{"formula": "In2B2AsP3", "sg": "Fmm2", "xc": "MACE-MPA-0 (machine-learned potential)", "remark": "doubtful: it relaxed to a cell whose proportions differ from the given one's by over 8%", "polycrystalline longitudinal sound velocity [km s⁻¹]": 4.699, "aggregate shear-wave velocity VS [km s⁻¹]": 2.155, "Debye temperature from elastic constants [K]": 272.6}
{"formula": "TiO2(B)", "sg": "C2/m", "case": "(100) surface plane, 5.9 Å thick film", "xc": "DFT (LDA)", "electron affinity [eV]": 5.0, "expt.": "TiO2 (rutile, P42/mnm): electron affinity = 3.9 eV (approximate)"}
{"formula": "HgTe", "sg": "F-43m", "case": "(110) surface, 11.5 Å film", "xc": "DFT-PBE", "theoretical Eg^dir [eV]": 0.406, "expt.": "bulk HgTe (F-43m): band gap = 0.0 eV (300 K)"}
{"formula": "MoW2S6", "sg": "Cm", "case": "freestanding sheet, number of layers: 2", "xc": "PBE+D3(BJ)", "remark": "doubtful", "ionization energy [eV]": 5.3}